La₂Pd₂SiGe₃ in Amm2, #38 by optB88-vdW (remark: doubtful: it includes the strain energy of another functional's geometry) -> energy of mixing from LaPdGe2 and LaPdSi2 in the Cmcm structure 12.36 meV/atom